SG4 predicts that rhombohedral RbSe₂Y [No. 160] has a formation energy from the elements of -1.69 eV atom⁻¹.

LDA gives AgCuAl4 [R-3m] an average volume per atom of 16.6 Å^3/atom.

PBEsol gives rhombohedral Ag₆Ca₃Ga₂Sr [No. 160] a N(E) within ~0.4 eV of EF of 0.487 states/eV per atom.

LDA gives monoclinic Pb₆S₅Se [No. 12] an average volume per atom of 24.9 Å^3/atom.

PBEsol predicts that hexagonal Al₂Pt₃Sr [No. 191] (remark: doubtful) has a Drude ħω_p (ab-plane component) of 3.189 eV.

OFR2 gives tetragonal MgRh₃Zr₂ [No. 123] a N(E) within ~0.2 eV of EF of 0.581 states/eV per atom.

PET-OMat-S (machine-learned potential) gives cubic MnNi₃S₄ [No. 215] (-0.75% biaxial strain in the (110) plane) an average volume per atom of 17.0 Å^3/atom.

r2SCAN gives tetragonal GeTaTi [No. 129] a formation energy from the elements of -0.47 eV atom⁻¹.